Calculated properties

Formula & Symmetry & Case & Method & Formation energy [eV] \\
\hline
V-Ru-Ir compound V2Ru3Ir3 & Pm & neutral missing Ir atom (Va(Ir)) (site 1 of 3), 32-atom supercell, elemental reference states & r2SCAN+SOC & 3.03 \\